Simulation summary

- orthorhombic MgIn₁₁W₁₂O₄₈ in Amm2: r2SCAN+U rigidity modulus 89 GPa, Young's modulus E 234 GPa
- tetragonal Nb₅₄O in P-4m2, non-spin-polarized: r²SCAN volume 17.9 Å^3/atom
- orthorhombic (NO₂)₈NbSb₇F₄₈ in Immm: optB86b-vdW net magnetization 0.00 μB/atom
- Zr4Os2N in Fd-3m: r²SCAN calculated bandgap 0.00 eV
- rock salt PbTe: a search for surface states (r2SCAN+rVV10) calculated extent of unoccupied surface states into the band gap 0.00 eV, calculated extension of filled surface states into the gap from the valence band edge 0.06 eV, calculated portion of the bandgap spanned by surface states 0.06 eV
- monoclinic Ta₂Te₃ in C2/m: r2SCAN+D4 bulk modulus B 39 GPa
- monoclinic NaYP₂O₇ in P2₁/m: an estimate of Ce³⁺'s light (r2SCAN+U ΔSCF and a learned potential's force constants) (remark: in a strongly distorted host) Ce(III) luminescence Stokes shift (est.) 0.19 eV, estimated PL linewidth of each Ce(III) doublet component at T = 300 K 186 meV
- (221) L12 ScRh₃ surface: r2SCAN+rVV10 vacuum work function 4.21 eV
- orthorhombic ordered Mg₀.₄Zn₀.₆Se₀.₂S₀.₈ in Imm2: DD-r2SCANH with spin-orbit coupling calculated bandgap 3.92 eV
- triclinic Sr₇Pa₄WF₄₄ in P1: r²SCAN rigidity modulus 14 GPa, Young's modulus E 37 GPa
- Ruddlesden-Popper Ba₂SnO₄: r2SCAN+rVV10 net magnetization 0.00 μB/atom
- orthorhombic Sb₃Te in Cmcm: HSE calculated bandgap 0.00 eV